Simulation summary

Crystal	Symmetry	System	Theory	Result
Sc2RhPd	Fm-3m, #225	-	HSE06	DOS near E_F (about ±0.2 eV) 0.472 states/eV per atom; Fermi-surface average of v_F 6.923 10⁵ m/s
InYO2	P6_3/mmc, #194	in the InBiO2 lattice	r2SCAN	DOS near E_F (about ±0.2 eV) 0.181 states/eV per atom